{"compound": "extra oxygen atom in an interstitial position near the boundary between Al2O3 (amorphous) and In2O3(001) (bixbyite)", "system": "0.0 Å into the amorphous Al2O3 from interface 2, bonded to 1 Al + 1 In + 1 O at charge +2, bonded to 4 In at charge -2", "method": "HISS", "remark": "one site in one model; a metastable level in HSE06; the defect moves or rebonds away from this site; its depth differs with its charge; the same calculation in HSE06 missed its lab check", "-1/-2 transition level above the VBM of bixbyite In2O3 [eV]": 2.56}